First-principles data

- YTeBr (Pmmn): DFT-LDA energy of formation -1.77 eV/atom
- AgCuMgSiSe4 (I-4, No. 82): r²SCAN lowest optical phonon at the zone centre (negative if imaginary) 47.13 cm⁻¹
- intermetallic PtCdAg2 (P-6m2, No. 187): r²SCAN volume 17.2 Å³/atom
- magnesium cadmium oxide Mg5CdO6 (P-6m2, No. 187), on the lattice of Mg5ZnO6: mBJ onset of strong absorption (10 per μm) 6.833 eV, reflectance at 589 nm 5.183 %, refractive index at 589 nm 1.590, extinction coefficient at 589 nm 0.000, refractive index at 193 nm 1.710, extinction coefficient at 193 nm 0.131
- intermetallic ZrAu2In (Pmmm, No. 47), on the lattice of ZrIr2In: HSE theoretical band gap 0.00 eV
- intermetallic MnCoNiSn (F-43m, No. 216), on the lattice of MnCoNiAl: HSE (remark: without LO-TO splitting) top optical phonon 302 cm-1
- intermetallic IrNiCu2 (P4mm, No. 99): GGA-PBEsol bulk modulus 222 GPa
- LaY3Sb2Se2 (Pm, No. 6), -1.5% biaxial strain in the (100) plane: r²SCAN volume 27.7 Å³/atom
- intermetallic CaLaCuGa (F-43m, No. 216): HSE density of states within about 0.2 eV of the Fermi level 0.549 states/eV per atom, mean Fermi velocity 4.970 10⁵ m/s, shear modulus (Hill average) 26.25 GPa, Young's modulus (Hill average) 66.53 GPa, elastic constant C11 71.74 GPa, elastic constant C12 35.59 GPa
- Na2MoO2S2 (C2/c, No. 15): HSE12s elastic Debye temperature 233.5 K
- intermetallic MgAu2Zn (P4/mmm, No. 123): WC (remark: doubtful: it includes the strain energy of another functional's geometry) energy of formation -0.41 eV/atom
- Li2ScYSe4 (P2/m): r²SCAN energy of formation -1.90 eV/atom
- barium lanthanum tantalum oxide Ba2LaTaO6 (C2/m, No. 12), -2% biaxial strain in the (001) plane: GW (G₀W₀@HSE06) theoretical smallest direct gap 5.676 eV
- intermetallic BaLa2Ni (R3m, No. 160): HSE volume 39.2 Å³/atom
- TeP2O6F2 (P-3): r²SCAN+D3(BJ) mean electron mass 1.19 m_e
- intermetallic SrYPt2Ga2 (P-3m1, No. 164): vdW-DF (remark: doubtful: it includes the strain energy of another functional's geometry) energy of formation -1.01 eV/atom
- GaAl2Sb3 (C222): HSE (remark: doubtful: it includes the strain energy of another functional's geometry) energy of formation -0.27 eV/atom
- actinium scandium tungsten oxide AcScWO6 (P312, No. 149): r²SCAN+D3(BJ) hole mass (harmonic mean over directions) 0.980 m_e
- intermetallic TiAuZn4 (P6/mmm, No. 191): GGA-PBEsol lowest optical phonon at the zone centre (negative if imaginary) 53.62 cm⁻¹, resistivity from phonons at 300 K (in the basal plane) 27.10 μΩ cm, resistivity from phonons at 300 K (along c) 14.35 μΩ cm, electron-phonon coupling constant λ 0.382, electrons' mean free path at 300 K 5.889 nm
- sodium rhodium sulfide NaRhS2 (R-3m, No. 166): DFT-LDA (remark: doubtful) mean electronic relative permittivity 11.85, long-wavelength refractive index (mean over directions) 3.442
- beryllium tin antimonide BeSnSb2 (I-42d, No. 122): HSEsol volume 27.2 Å³/atom
- CdSiN2 (I-4m2): RPA@r²SCAN energy of formation 0.51 eV/atom
- calcium manganese phosphide CaMn2P2 (I4/mmm, No. 139): HSE net moment 0.72 μB/atom
- Cu2ZnI4 (I-42m), +2% uniaxial strain along [100], other dimensions held: GGA-PBEsol energy relative to the unstrained cell 1.234 meV/atom, uniaxial stress, positive in tension 0.651 GPa